{"formula": "bare wurtzite ZnO(10-10)", "case": "ordered monolayer of the phosphonic acid C6H2F5O3P (R-PO(OH)2 → RPO3H* + H*, R = pentafluorophenyl, H* on a surface anion), grafting density 3.98 molecules/nm², 2 per simulation cell", "xc": "rev-vdW-DF2", "remark": "this kind of calculation missed its lab check; such tilts were far too large; protons moved, so the layer isn't quite the equation's product", "average angle between the molecular tails and the surface normal [deg]": 25}
{"formula": "bare MgO(100) surface", "case": "ordered monolayer of the sulfonic acid C12H26O3S (R-SO3H → RSO3* + H*, R = dodecyl, H* on a surface anion), grafting density 3.25 molecules/nm², 2 per simulation cell", "xc": "rev-vdW-DF2", "remark": "this kind of calculation missed its lab check; such tilts were far too large", "average angle between the molecular tails and the surface normal [deg]": 54}